First-principles data

According to PBEsol, a two-dimensional (2D) nanosheet of GeSSe (-1.6% biaxial strain in its plane) (remark: doubtful) has a work function of 5.31 eV.
According to PBEsol, a two-dimensional (2D) nanosheet of MoZrP$_{2}$Cl$_{2}$ (remark: doubtful) has a work function of 5.20 eV.
At the r2SCAN level, a sheet of TaS2 shows a work function of 5.13 eV.
At the PBE level, a two-dimensional (2D) nanosheet of niobium diselenide (+3.6% biaxial strain in its plane) shows a work function of 5.63 eV.
At the LDA level, a two-dimensional (2D) nanosheet of ordered NbTe$_{1.5}$Se$_{0.5}$ (remark: doubtful) shows a work function of 5.00 eV.
At the PBE level, a two-dimensional (2D) nanosheet of hafnium ditelluride shows a work function of 4.75 eV.
According to WC, a two-dimensional (2D) nanosheet of yttrium monohydride (remark: doubtful) has a work function of 3.69 eV.
According to PBEsol, a two-dimensional (2D) nanosheet of TaHfSe$_{4}$ (-2% uniaxial strain in its plane, at right angles to a shortest lattice vector) has a work function of 4.91 eV.